Calculated properties

DFT (LDA) predicts that InScAl₂O₆ (No. 14) (biaxially strained by -1% in the (001) plane) has a theoretical bandgap energy of 1.98 eV.
PBE+D3(BJ) gives WSSe (No. 187) (biaxially strained by +0.8% in the (0001) plane) an εzz (z normal to the (0001) plane) of -0.271 %.